anatase TiO2 with 2 Lu for Ti and 1 O vacancy in 12 formula units, lowest arrangement found, stress-free, space group P1, the ideal anatase cell's axes a ≤ b, single domain at 0 K and fixed strain by DFT-PBEsol (remark: the same calculation in r2SCAN+rVV10 missed its lab check) => lowest principal value of the static dielectric constant κ 20.7, middle principal value of the diagonalised static permittivity tensor 33.0, static dielectric constant εs (largest principal component) 53.8
La-substituted rutile TiO₂ (8-f.u. supercell, 2 La_Ti, 1 oxygen vacancy), -2% biaxially strained (110) film, most favorable arrangement found, P1 structure, a ≤ b in the ideal rutile setting, single-domain fixed-strain response at 0 K by r2SCAN+rVV10 with PBEsol's Born charges and ε∞ (remark: this method missed its lab check; the rutile cell is probably only metastable; the rutile cell is partly reconstructed; for one orientation of the dopants; undoped rutile TiO2 comes out much too soft) => lowest principal value of the static dielectric constant κ 13.5, middle principal value of the diagonalised static permittivity tensor 26.9, static dielectric constant εs (largest principal component) 29.1
rutile-type TiO₂–HfO₂ superlattice with (100) interfaces, 3 and 1 cation planes in turn, stress-free, space group P2, the ideal rutile cell's axes, single domain at 0 K and fixed strain by DFT-PBEsol (remark: the same calculation in r2SCAN+rVV10 missed its lab check; the cell is polar, so this may be a frozen ferroelectric's response; undoped rutile TiO2 comes out much too soft) => lowest principal value of the static dielectric constant κ 62.1, middle principal value of the diagonalised static permittivity tensor 70.1, static dielectric constant εs (largest principal component) 74.0
perovskite BaTiO3 with 1 Sn for Ti in 8 formula units, stress-free, space group R3m, pseudocubic axes a ≤ b ≤ c, single domain at 0 K and fixed strain by DFT (LDA) (remark: the same calculation in r2SCAN+rVV10 missed its lab check; the cell is polar, so this may be a frozen ferroelectric's response) => lowest principal value of the static dielectric constant κ 42.5, middle principal value of the diagonalised static permittivity tensor 70.2, static dielectric constant εs (largest principal component) 70.2
rutile TiO2 with 1 Sr for Ti and 2 F for O in 16 formula units, lowest arrangement found, stress-free, space group P1, the ideal rutile cell's axes a ≤ b, single domain at 0 K and fixed strain by DFT-PBEsol (remark: the same calculation in r2SCAN+rVV10 missed its lab check; the rutile cell can't hold a distortion that may lower it; the cell is polar, so this may be a frozen ferroelectric's response; undoped rutile TiO2 comes out much too soft) => lowest principal value of the static dielectric constant κ 56.9, middle principal value of the diagonalised static permittivity tensor 155, static dielectric constant εs (largest principal component) 275
Zr-doped rutile TiO₂ (4 Zr replacing Ti in 8 formula units), one quasi-random cell, stress-free, space group P1, the ideal rutile cell's axes a ≤ b, single domain at 0 K and fixed strain by DFT-PBEsol (remark: the same calculation in r2SCAN+rVV10 missed its lab check; the cell is polar, so this may be a frozen ferroelectric's response; undoped rutile TiO2 comes out much too soft) => lowest principal value of the static dielectric constant κ 45.7, middle principal value of the diagonalised static permittivity tensor 149, static dielectric constant εs (largest principal component) 214
rutile-type TiO₂–SiO₂ superlattice with (001) interfaces, 1 and 3 cation planes in turn, stress-free, space group Cmmm, the ideal rutile cell's axes a ≤ b, single domain at 0 K and fixed strain by DFT (LDA) (remark: the same calculation in r2SCAN+rVV10 missed its lab check; undoped rutile TiO2 comes out much too soft) => lowest principal value of the static dielectric constant κ 16.2, middle principal value of the diagonalised static permittivity tensor 19.3, static dielectric constant εs (largest principal component) 31.7
Al-doped CaTiO₃ perovskite with 1 Al on Ti sites and 1 interstitial hydrogen per 8 f.u., stress-free P1 cell, most stable ordering found, pseudocubic frame with a ≤ b ≤ c, single-domain state at 0 K, strain held fixed by DFT (LDA) (remark: the same calculation in r2SCAN+rVV10 missed its lab check; the cell is polar, so this may be a frozen ferroelectric's response; r2SCAN+rVV10 overestimates undoped CaTiO3's permittivity) => lowest principal value of the static dielectric constant κ 73.4, middle principal value of the diagonalised static permittivity tensor 99.9, static dielectric constant εs (largest principal component) 113
perovskite-phase SrTiO₃ with Ba occupying 3 of the Sr sites in 4 formula units, lowest arrangement found, (001) film at -1% biaxial strain, space group Pm, pseudocubic axes a ≤ b, single domain at 0 K and fixed strain by DFT-PBEsol (remark: the same calculation in r2SCAN+rVV10 missed its lab check; functionals give different space groups; for one orientation of the dopants; the cell is polar, so this may be a frozen ferroelectric's response; omits the quantum motion that keeps real SrTiO3 non-polar) => lowest principal value of the static dielectric constant κ 34.4, middle principal value of the diagonalised static permittivity tensor 365, static dielectric constant εs (largest principal component) 520
perovskite phase of LaAlO₃, (110)-oriented film under 0% biaxial strain, space group C2/c, pseudocubic axes with a ≤ b, single domain, 0 K, constant strain by DFT (LDA) (remark: not checked against measurements; its symmetry isn't settled) => lowest principal value of the static dielectric constant κ 24.2, middle principal value of the diagonalised static permittivity tensor 24.4, static dielectric constant εs (largest principal component) 27.7
Zr-substituted anatase TiO₂ (1 Zr on Ti sites per 8 formula units), (001) film at +2% biaxial strain, space group P2, the ideal anatase cell's axes a ≤ b, single domain at 0 K and fixed strain by DFT-PBEsol (remark: the same calculation in r2SCAN+rVV10 missed its lab check; the cell is polar, so this may be a frozen ferroelectric's response) => lowest principal value of the static dielectric constant κ 30.2, middle principal value of the diagonalised static permittivity tensor 85.1, static dielectric constant εs (largest principal component) 106
superlattice of alternating (001) layers of anatase TiO₂ and SiO₂, 2 and 2 cation planes in turn, stress-free, space group P21/m, the ideal anatase cell's axes a ≤ b, single domain at 0 K and fixed strain by r2SCAN+rVV10 with PBEsol's Born charges and ε∞ (remark: this method missed its lab check) => lowest principal value of the static dielectric constant κ 10.3, middle principal value of the diagonalised static permittivity tensor 15.8, static dielectric constant εs (largest principal component) 16.6
rutile TiO2 with 2 Al for Ti and 1 O vacancy in 16 formula units, lowest arrangement found, (100) film at +2% biaxial strain, space group P1, the ideal rutile cell's axes, single domain at 0 K and fixed strain by DFT-PBEsol (remark: the same calculation in r2SCAN+rVV10 missed its lab check; the rutile cell can't hold a distortion that may lower it; the cell is polar, so this may be a frozen ferroelectric's response; undoped rutile TiO2 comes out much too soft) => lowest principal value of the static dielectric constant κ 73.0, middle principal value of the diagonalised static permittivity tensor 90.2, static dielectric constant εs (largest principal component) 99.6
Ruddlesden-Popper Sr3Ti2O7 with 2 Zr for Ti in 2 formula units, lowest arrangement found, stress-free, space group P21, the ideal Ruddlesden-Popper cell's axes a ≤ b, single domain at 0 K and fixed strain by DFT-PBEsol (remark: the same calculation in r2SCAN+rVV10 missed its lab check; a very soft mode makes the permittivity uncertain along one axis; functionals disagree on whether it's polar) => lowest principal value of the static dielectric constant κ 23.8, middle principal value of the diagonalised static permittivity tensor 43.8, static dielectric constant εs (largest principal component) 105
Y-substituted rutile TiO₂ (8-f.u. supercell, 2 Y_Ti, 1 oxygen vacancy), single-domain (001) film held at +2% biaxial strain, 0 K, fixed cell, most favorable configuration found, Imm2 (No. 44), ideal rutile coordinate system with a ≤ b by DFT-PBEsol (remark: the same calculation in r2SCAN+rVV10 missed its lab check; undoped rutile TiO2 comes out much too soft) => lowest principal value of the static dielectric constant κ 14.1, middle principal value of the diagonalised static permittivity tensor 39.8, static dielectric constant εs (largest principal component) 63.0
Sc-doped rutile TiO₂ (3 Sc on Ti sites and 1 on interstitial sites per 12 f.u.), minimum-energy configuration among those tried, relaxed to σ = 0, SG P1, ideal rutile axes a ≤ b, one domain, 0 K, constant strain by r2SCAN+rVV10 with PBEsol's Born charges and ε∞ (remark: this method missed its lab check; the rutile cell can't hold a distortion that may lower it; undoped rutile TiO2 comes out much too soft) => lowest principal value of the static dielectric constant κ 43.0, middle principal value of the diagonalised static permittivity tensor 49.5, static dielectric constant εs (largest principal component) 88.8
Ge-doped rutile TiO₂ (4 Ge replacing Ti in 8 formula units), single SQS, relaxed to zero stress, space group Cm, ideal rutile axes a ≤ b, single domain, 0 K, constant strain by DFT-PBEsol (remark: the same calculation in r2SCAN+rVV10 missed its lab check; the cell is polar, so this may be a frozen ferroelectric's response; undoped rutile TiO2 comes out much too soft) => lowest principal value of the static dielectric constant κ 38.8, middle principal value of the diagonalised static permittivity tensor 44.7, static dielectric constant εs (largest principal component) 46.2
rutile TiO₂ with 2 Ga_Ti and 2 Li_i per 8-f.u. cell, minimum-energy configuration among those tried, relaxed to σ = 0, SG C2, ideal rutile axes a ≤ b, one domain, 0 K, constant strain by DFT-PBEsol (remark: the same calculation in r2SCAN+rVV10 missed its lab check; functionals give different forms of the rutile cell; undoped rutile TiO2 comes out much too soft) => lowest principal value of the static dielectric constant κ 11.8, middle principal value of the diagonalised static permittivity tensor 37.8, static dielectric constant εs (largest principal component) 46.9
perovskite SrZrO3, (001) film at -2% biaxial strain, space group P21/m, pseudocubic axes a ≤ b, single domain at 0 K and fixed strain by DFT (LDA) (remark: not checked against measurements) => lowest principal value of the static dielectric constant κ 24.7, middle principal value of the diagonalised static permittivity tensor 30.2, static dielectric constant εs (largest principal component) 39.6
Ruddlesden-Popper Sr2TiO4, (001) film at +2% biaxial strain, space group Fmm2, the ideal Ruddlesden-Popper cell's axes a ≤ b, single domain at 0 K and fixed strain by DFT-PBEsol (remark: the same calculation in r2SCAN+rVV10 missed its lab check; functionals disagree on whether it's polar; the cell is polar, so this may be a frozen ferroelectric's response) => lowest principal value of the static dielectric constant κ 17.9, middle principal value of the diagonalised static permittivity tensor 244, static dielectric constant εs (largest principal component) 580
rutile TiO₂ codoped with 1 Al_Ti and 1 Ta_Ti per 8 f.u., lowest-energy configuration found, (101) film epitaxially strained to SnO₂, space group P1, ideal rutile axes, single domain at 0 K and constant strain by DFT-PBEsol (remark: the same calculation in r2SCAN+rVV10 missed its lab check; for one orientation of the dopants; the cell is polar, so this may be a frozen ferroelectric's response; undoped rutile TiO2 comes out much too soft) => lowest principal value of the static dielectric constant κ 69.7, middle principal value of the diagonalised static permittivity tensor 88.3, static dielectric constant εs (largest principal component) 123
bismuth- and tantalum-doped TiO₂ anatase (1 Bi and 1 Ta in place of titanium in 8 formula units), minimum-energy configuration among those examined, no residual stress, sp. gr. P1, anatase parent-cell axes (a ≤ b), monodomain at constant strain and 0 K by DFT-PBEsol (remark: the same calculation in r2SCAN+rVV10 missed its lab check; the cell is polar, so this may be a frozen ferroelectric's response) => lowest principal value of the static dielectric constant κ 25.9, middle principal value of the diagonalised static permittivity tensor 50.5, static dielectric constant εs (largest principal component) 57.5
rutile TiO₂ with 1 Y_Ti and 1 H_i per 8-f.u. cell, minimum-energy configuration among those tried, relaxed to σ = 0, SG P1, ideal rutile axes a ≤ b, one domain, 0 K, constant strain by DFT (LDA) (remark: the same calculation in r2SCAN+rVV10 missed its lab check; undoped rutile TiO2 comes out much too soft) => lowest principal value of the static dielectric constant κ 33.3, middle principal value of the diagonalised static permittivity tensor 73.3, static dielectric constant εs (largest principal component) 95.2
anatase polymorph of TiO₂, (112) thin film, +2% in-plane biaxial strain, C2/c, ideal anatase setting with a ≤ b, single domain, clamped cell, 0 K by r2SCAN+rVV10 with PBEsol's Born charges and ε∞ (remark: this method missed its lab check) => lowest principal value of the static dielectric constant κ 28.4, middle principal value of the diagonalised static permittivity tensor 62.3, static dielectric constant εs (largest principal component) 68.8